DFT results

gaseous RhF2Cl⁻ (doublet, anion of: chlorodifluororhodium) was studied in ωB97X-D3(BJ) (remark: a ground state's spin is unsure), where its energy of zero-point vibrations equals 0.120 eV.
Within ωB97X-D3(BJ), gaseous W(CO)3(NH3)⁺ (doublet, cation of: amminetricarbonyltungsten) is found to have an energy of zero-point vibrations of 1.734 eV.
gaseous Hf(SiMe3)(OMe)3⁺ (doublet, cation of: trimethoxo(trimethylsilyl)hafnium) was studied in ωB97X-D3(BJ), where its energy of zero-point vibrations equals 6.439 eV.
Within ωB97X-D3(BJ), gaseous ScCl2Br⁻ (doublet, anion of: bromodichloroscandium) is found to have an energy of zero-point vibrations of 0.074 eV.